DFT results

According to r2SCAN+rVV10, triclinic GeClF (space group P1) has a 4s orbital population per Ge atom (occupied states) of 1.8, a VBM-referenced center of mass of the occupied Ge 4s partial DOS of -4.54 eV, a 4p orbital population per Ge atom (occupied states) of 1.1, a VBM-referenced center of mass of the occupied Ge 4p partial DOS of -2.93 eV, a 3p orbital population per Cl atom (occupied states) of 5.3 and a VBM-referenced center of mass of the occupied Cl 3p partial DOS of -2.01 eV.

According to r2SCAN+rVV10, Sb5O7I (space group P-62c) has a shortest Sb–O bond length of 1.96 Å and a shortest O–I bond length of 3.69 Å.

According to DFT-r2SCAN, Cs3PaU2O9 (space group P-3m1) has a DOS effective mass md* of the conduction band of 8.1 m0, an effective DOS Nc (T = 300 K) of 5.8e+20 per cm³, a CB1–CB2 separation within the CBM spin channel of 0.00 eV, a hole DOS effective mass of 31 m0, a hole effective density of states (Nv) at 300 K of 4.4e+21 per cm³ and a VB1–VB2 splitting in the spin channel of the VBM of 1.34 eV.

According to DFT-r2SCAN, tetragonal In₄Au₃AgLa₂ (space group P4̄m2) has an unscreened Drude ħω_p of 4.74 eV, a lowest of the three principal unscreened plasma energies of 4.29 eV, an energy of the lowest-lying plasmon of 10.56 eV, a localized surface plasmon resonance quality factor −ε1/ε2 at 633 nm of 0.42, a total solar absorptance of an opaque surface of 40 % and a visible light transmittance of a 10 nm film of 34 %.

At the DFT-r2SCAN level, tetragonal SnGaPd₁₄ (space group P4/mmm) shows an imaginary dielectric function ε2 (interband only) at 3 eV of 11 and an imaginary dielectric function ε2 (interband only) at 5 eV of 5.4.

According to r2SCAN+rVV10, Na2PuAgSb2 (space group Pmc21) has an EF-referenced center of mass of the occupied Sb 5s partial DOS of -9.17 eV, a 5p orbital population per Sb atom (occupied states) of 4.0 and an EF-referenced center of mass of the occupied Sb 5p partial DOS of -2.08 eV.

At the DFT-r2SCAN level, tetragonal CuPt₉Y₂ (space group P4/mmm) shows a volume per atom of 16.3 A^3/atom.

According to DFT-r2SCAN, tetragonal GdCm(PO₄)₂ (space group I4̄m2) has an enthalpy of formation of -3.19 eV per atom.

At the DFT-r2SCAN level, tetragonal PdRu₃Y₄ (space group P4/mmm) shows a 400–700 nm absorption cross section per volume of a sphere in water in the small-particle limit of 20 μm²/μm³ and a 700–1350 nm absorption cross section per volume of a sphere in water in the small-particle limit of 6.3 μm²/μm³.

At the DFT-HSE06 level, trigonal TiCaSeO₆ (space group P3̄1c) shows a calculated energy gap of 3.92 eV.

At the DFT-r2SCAN level, monoclinic Ti₈CO₃ (space group C2/m) shows an ωp of 2.78 eV, a root-mean-square Fermi velocity of 2.70 ×10⁵ m/s, a bulk resistivity × electron mean free path of 18.4 ×10⁻¹⁶ Ω m², a smallest intraband plasma frequency of 2.36 eV, a max. plasma freq. of 3.37 eV and a ρ0λ along the best axis of 13.5 ×10⁻¹⁶ Ω m².

According to r2SCAN+rVV10, trigonal In₂Pt₃PdTe₆ (space group P3̄m1) has an imaginary dielectric function ε2 (interband only) at 3 eV of 13 and an imaginary dielectric function ε2 (interband only) at 5 eV of 6.3.